First-principles data

Formula, Space group, System, Theory, Remark, Result, experiment
gas-phase reaction Zr(iBu)(OMe)3 → Zr(OMe)3 + iBu, -, -, ωB97M(2)//PBE0-D3(BJ), not checked against measurements, bond strength as the dissociation enthalpy at T = 298 K 282.5 kJ/mol, -
Al_Cu in Cu(111) (site depth 4.1 Å), -, -, rev-vdW-DF2, this method missed its lab check on pure metals, substitutional energy of Al at the Cu site (μ_Al and μ_Cu from the pure solids) -0.70 eV, -
bare (101) surface of anatase TiO2, -, "ordered monolayer of the thiol C8H18S (R-SH → RS* + H*, R = octyl, H* on a surface anion), 2-molecule cell, 5.17 molecules/nm²", r²SCAN+rVV10 on rev-vdW-DF2 geometries, "this kind of calculation missed its lab check; such changes were mostly too negative; protons moved, so the layer isn't quite the equation's product", "work function shift relative to the uncoated surface, from the vacuum potential step in the absence of band bending -1.31 eV", -
Ru, P63/mmc, "Zr on Ru's site at the basal ⟨a⟩ edge dislocation, Burgers vector 1/3⟨11-20⟩, line along ⟨1-100⟩, glide plane (0001), one defect per 9.3 Å of line", r²SCAN on PBEsol geometries, this method missed its lab check in other metals, "defect–dislocation binding energy, positive for attraction 2.20 eV", -
2H-tungsten disulfide, -, "P_W, atoms exchanged with reservoirs of the pure elements", HSE06, a hybrid suits this metal reservoir poorly; not checked against measurements, midgap formation energy 5.10 eV; favored charge state for the Fermi level at the gap center -1 e; defect formation energy of the 0 charge state for EF at the valence band edge 5.58 eV; defect formation energy of the -1 charge state for EF at the valence band edge 5.89 eV, -
YPdGa, Pnma, "r2SCAN structure, axes b < a < c", PBEsol, -, average Fermi velocity 4.40 ×10⁵ m/s, -
amorphous InGaZnO4 (a-InGaZnO4), -, "Zn atom (bonded to 4 O; 3.62 Å from the defect) at interstitial H (charge -1; as a hydroxyl; nearest metals Zn at 2.5 Å, Ga at 2.6 Å, Ga at 2.6 Å, Zn at 2.7 Å and In at 3.0 Å)", LAK on r²SCAN geometries, "such values missed their lab check; a learned potential made the glass; it may ionize in a larger cell; metals trap two of the electrons, and in HSE06 such forms are almost never as stable as charge +1; includes a lasting rearrangement of the glass; the sign means little, as η is near 1", ⁶⁷Zn NMR quadrupolar coupling parameter C_Q 21.9 MHz, -
anatase TiO2 with 1 Ti replaced by Hf in a supercell of 8 formula units, -, "film with 0% equibiaxial strain in the (001) plane, P-42m symmetry, undistorted anatase axes ordered a ≤ b", r²SCAN+rVV10, this method missed its lab check; r2SCAN+rVV10 missed a lab check of how strain shifts anatase's soft mode, soft TO mode frequency for E ∥ a 100 1/cm; wavenumber of the soft transverse optical phonon polarised along b 100 1/cm; soft-mode frequency ωs in the c direction 307 1/cm; fraction of the a-axis ionic permittivity due to the soft mode 0.29; relative contribution of the soft mode to the lattice dielectric constant along b 0.29; fractional soft-mode contribution to ε_ion along c 0.41, -
aminated (001) surface of monoclinic HfO2 with 3.8 bridging NH2 and 3.8 bridging OH groups per nm², -, "surface Hf atom (bonded to 5 O and N, and to O of the adsorbate; 1.2 Å below the adsorbate-free surface's top heavy atom; one of 2 alike) beside reacted acetylacetone (enol) (split into C5H7O2 (on Hf) and H (on N)), adsorbate coverage of 0.95 per nm²", PBEsol ΔSCF on r²SCAN+rVV10 geometries, "its lab check passed, but had no case like this; the surface is metastable, as it has a lower form; other products may be lower; less sure for a transition metal in a compound", binding energy offset of the hafnium 4f7/2 photoemission peak from the substrate's own peak -0.09 eV, -
a single W adatom on W(110) under 3% of biaxial compression, -, -, transition-state theory on PBEsol with r²SCAN+rVV10's prefactor, not checked against measurements, jump rate per path along the easiest diffusion direction at 25 °C 0.00041 s⁻¹; jump rate per path along the easiest diffusion direction at 100 °C 0.57 s⁻¹; jump rate per path along the easiest diffusion direction at 250 °C 2100 s⁻¹; jump rate per path along the easiest diffusion direction at 400 °C 210000 s⁻¹, -
gas-phase reaction SiF3(NiPr2) → SiHF3 + iPrN=CMe2, -, -, transition-state theory on ωB97M-V//PBE0-D3(BJ), not checked against measurements, log10 k_uni (s⁻¹) in the high-pressure limit at 200 °C -17.6; log10 k_uni (s⁻¹) in the high-pressure limit at 300 °C -12.2; log10 k_uni (s⁻¹) in the high-pressure limit at 400 °C -8.5, -
"dimerized Si(100) (2×1) with a monolayer of F, one on each dimer atom", -, "N atom (in C5H5N; bonded to 2 C, and to Si of the surface) of reacted pyridine (inserted into a surface Si-Si bond), adsorbate coverage of 0.85 per nm²", HSE06 ΔSCF on r²SCAN+rVV10 geometries, other products may be lower, nitrogen 1s ionisation energy referred to the adsorbate-free surface's vacuum level after calibration against a single measured line 404.78 eV, -
nickel monoaluminide (NiAl), Pm-3m, -, r²SCAN+rVV10 on rescaled r²SCAN geometries, -, E_form -0.69 eV/atom, formation enthalpy -118.5 kJ/mol (β)
an O vacancy near the interface of amorphous HfO2 on monolayer WS2, -, "2.1 Å into the amorphous HfO2 from interface 1, total charge +1, reaction: H in the O vacancy → the vacancy + H on a nearby anion", r²SCAN+rVV10 + harmonic transition-state theory, one path at one site in one model; only H's modes are counted; no tunnelling; not checked against measurements, hydrogen/deuterium rate ratio of the forward reaction at 125 °C 1.8; hydrogen/deuterium rate ratio of the forward reaction at 400 °C 1.5, -
loss of neutral CF3 from C2F5I⁻ to form CF2I⁻ in the gas phase, -, parent molecule: pentafluoroiodoethane, ωB97M-V//ωB97X-D3(BJ), not checked against measurements, dissociation energy (T = 0 K) 2.76 eV, -
Mo50Al50 (amorphous), -, "liquid-quenched, without atomic vibrations", LDA + Kubo-Greenwood on PBEsol geometries, the same calculation in r2SCAN missed its lab check on glasses; a learned potential made the glass, residual (temperature-independent) part of the resistivity 180 μΩ·cm, -
amorphous In-Ga-Zn oxide (In:Ga:Zn = 1:4:1), -, "13 non-hydroxyl O atoms (those within 4 Å of the defect) at interstitial H (charge +1; as a hydroxyl; nearest metals In at 2.5 Å, In at 2.7 Å, Ga at 3.0 Å, In at 3.2 Å and In at 3.3 Å)", r2SCAN, "not checked against measurements; a learned potential made the glass; without the cell's charged background, about 0.2 eV higher per unit of positive charge", mean initial-state chemical shift in O 1s binding energy with respect to the same sites in the defect-free host 0.15 eV, -
single interstitial Ru atom in a-HfSiO4, -, "net charge 0, mean of the cells", r²SCAN+rVV10 on r²SCAN geometries, not checked against measurements; a learned potential made the glass; an electronic state is unsure, barrier to diffuse 10 Å from its lowest-energy site 1.69 eV, -
magnesium oxide (MgO), Fm-3m, "N_i, defect charge of -1", PBEsol, "rough, as an atom is too loosely held to be harmonic", on-site force constant of N along the softest direction 13.0 eV/Å²; middle eigenvalue of the on-site force-constant matrix of N 21.8 eV/Å²; on-site spring constant k_max of nitrogen in the direction of greatest stiffness 36.5 eV/Å², -
aqueous [CuBr(H2O)3], -, "tetrahedral, singlet", B3LYP-D4/C-PCM with 12 explicit outer waters, -, average Cu–Br bond length 2.402 Å; mean bond length ⟨Cu–Ow⟩ 2.223 Å; no. of H-bonds donated to outer H₂O 6; number of hydrogen bonds accepted from outer-sphere water molecules 6, -
HCN adsorbed on Rh(211), -, -, rev-vdW-DF2, this method missed its lab check, binding energy to the surface (negative if bound) -2.24 eV; E_f [CH4(g)/NH3(g)/H2(g) reference] 0.97 eV, -
alpha-antimony telluride, -, "F_Te, substitutional site 3a, coordination number 6 with Sb ligands, mean bond length at the site 3.16 Å", r²SCAN+rVV10 with HSE06 band edges, this method missed its lab check, "maximum stable charge state, q_max 1 e; lowest value of q among the stable charge states -1 e", -
wurtzite ZnO, P63mc, "N on O's site next to N on O's site, charge +1, spin 1/2, about C1 symmetry, nucleus: Zn with 2 O at 1.98 to 2.00 Å, 1 N at 2.10 Å and 1 Zn at 2.57 Å, 2.81 Å from the atom with the most spin", DD-PBE0 on HSE06 geometries, this charge is never the stable one; the isotropic part lacks core polarization, a_iso(⁶⁷Zn) 11.5 MHz; axial hyperfine parameter b(⁶⁷Zn) (where A∥ = a + 2b) 4.75 MHz, -
A15 Mo3Ge, -, "no grain boundaries, completely diffuse surface scattering, orientation average", r²SCAN + a Boltzmann size-effect model, not checked against measurements; its bulk resistivity comes from a calculation that missed its lab check, "ρ_film (5 nm, 295 K) 24.0 μΩ·cm; ρ_film (10 nm, 295 K) 19.4 μΩ·cm; ρ_film (20 nm, 295 K) 17.2 μΩ·cm; ρ_film (50 nm, 295 K) 15.9 μΩ·cm", -
SiO2 on Si0.5Ge0.5(001) strained to Si, -, "Si atom (bonded to 1 N at 1.63 Å, 1 O at 1.64 Å, 1 Ge at 2.37 Å and 1 Si at 2.39 Å; bonded to the added N; 0.8 Å into the Si0.5Ge0.5 from the interface) at an O vacancy with added N (charge -1; 0.1 Å into the Si0.5Ge0.5 from the interface) in a stack", PBEsol ΔSCF on HSE06 geometries, atoms' shifts narrowly missed their lab check; one small model of the interface; the alloy is an ordered stand-in; includes a wider rearrangement of the stack; atoms move off their sites; the frozen core made Si's shifts 12% too large in test molecules, Si 2p core-level shift relative to the same atom in the defect-free structure -1.30 eV; initial-state contribution to the Si 2p core-level shift relative to the same atom without the defect -1.27 eV; final-state contribution to the Si 2p core-level shift relative to the same atom without the defect -0.03 eV, -
process H2O2 + GeF(GeH3)3 → H2O + GeF(GeH3)2(OGeH3) in the aqueous phase, -, "non-ionized species at 1 mol·L⁻¹ in pure water, solvent not modeled explicitly", ωB97M-V/SMD//B3LYP-D4, checked against only a few measurements, "ΔG of reaction (25 °C) -366.3 kJ/mol; reaction energy (electronic, no ZPE or thermal corrections) -378.4 kJ/mol", -
amorphous Si3N4 with 4.3×10¹⁴ cm⁻² NH2 and 4.3×10¹⁴ cm⁻² NH, -, "reaction Mo(CO)6 → MoC6O6(NH2)* (in which the surface's Si-N bond parts, with what it took from the surface in brackets) at a full inhibitor layer of butyltrihydroxysilane (bound by Si(nBu)(OH)3 + NH2* → SiC4H11O3* + NH3; 3.4 per nm²), less one molecule per cell,, 10 Pa gas pressure, 1.16 nm² cell", transition-state theory on HSE06-D3(BJ)//r²SCAN+rVV10, not checked against measurements; its edge-sharing tetrahedra may be unusually reactive; one patch of a glass that a learned potential made; the reference layer relaxed to a lower form; the slab has a lower form; with estimated vibrations, log10(k/s⁻¹) from the adsorbed state at 250 °C -9.0, -
Rh(CH2CHCH2)(CO)2 + AlCl3 → RhCl(CO)2 + Al(CH2CHCH2)Cl2 (gas-phase ligand exchange), -, -, transition-state theory with Eckart tunneling on r²SCAN-D4//ωB97X-D3(BJ), "not checked against measurements; in ωB97M-V at 300 °C it's limited by the products' separation, so only an upper bound; overstated, as the saddle lies below the reactants", log10 of the high-pressure-limit rate constant (cm³ molecule⁻¹ s⁻¹) at 100 °C -30.7; log10 of the high-pressure-limit rate constant (cm³ molecule⁻¹ s⁻¹) at 200 °C -25.9; log10 of the high-pressure-limit rate constant (cm³ molecule⁻¹ s⁻¹) at 300 °C -22.7; log10 of the high-pressure-limit rate constant (cm³ molecule⁻¹ s⁻¹) at 400 °C -20.4, -
ZnO (P63mc) with Ta on 2.08% of the Zn sites (8.8×10²⁰ cm⁻³), -, "periodic array of neutral dopants, at the undoped r2SCAN lattice, site symmetry 3m, no spin-orbit coupling", r2SCAN, not checked against measurements; its carriers are neither clearly free nor bound, doping-induced valence band edge shift (aligned at the host cores) -0.036 eV; Bloch character retained by the valence band edge 82 %; Ta-projected weight of the valence-band edge 0.1 %, -
"substrate-free Hf0.5Zr0.5O2 film 6 cation layers thick, cut parallel to the (111) plane of the monoclinic P21/c crystal", -, "bare, with alternating planes of hafnium and zirconium", r²SCAN+rVV10, not checked against measurements, "interlayer separation Δz between cation planes 1 and 2 (plane 1 at the surface, two-face average) 2.819 Å; interlayer separation Δz between cation planes 2 and 3 (plane 1 at the surface, two-face average) 2.830 Å; interlayer separation Δz between cation planes 3 and 4 (plane 1 at the surface, two-face average) 2.830 Å", -
polar orthorhombic HfO2 with Ce substituting for 6.25% of the cations, -, "coherently strained (111) film, +2% biaxial, disorder represented by one Hf30Ce2O64 quasirandom cell, single ferroelectric domain, 1-axis long, 3-axis parallel to the fluorite-referenced polarization", r2SCAN, not checked against measurements, elastic stiffness constant C11 266 GPa; elastic stiffness constant C22 380 GPa; elastic stiffness constant C33 376 GPa; elastic stiffness constant C23 115 GPa; elastic stiffness constant C13 66 GPa; elastic stiffness constant C12 96 GPa, -
indium–mercury neutral-atom pair in isolation, -, "energies in the center-of-mass system, classical scattering by the repulsive branch of the lowest state identified", scalar-relativistic ωB97M-V, not checked against measurements, transport cross section at 100 eV 5.88 Å²; transport cross section at 300 eV 3.85 Å²; transport cross section at 1000 eV 2.21 Å²; transport cross section at 3000 eV 1.24 Å², -